{"formula": "Ni7GeP2", "sg": "I4/mmm", "xc": "r2SCAN", "unscreened Drude plasma frequency ħω_p [eV]": 4.21, "smallest principal Drude plasma energy ħω_p [eV]": 3.00, "energy of the lowest-lying plasmon [eV]": 20.66, "plasmonic quality factor −ε1/ε2 at 633 nm": 0.36, "fraction of incident sunlight absorbed by an opaque specimen [%]": 39, "visible light transmittance of a 10 nm film [%]": 28}
{"formula": "YFe2B2", "sg": "P-1", "xc": "r2SCAN", "elastic constant C11 [GPa]": 249, "elastic constant C12 [GPa]": 66.6, "elastic constant C13 [GPa]": 75.0, "elastic constant C22 [GPa]": 261, "elastic constant C23 [GPa]": 77.6, "elastic constant C33 [GPa]": 172}